Zn2MnBr6 (Ibam, No. 72) by DFT-HSE06 -> computed energy gap 4.59 eV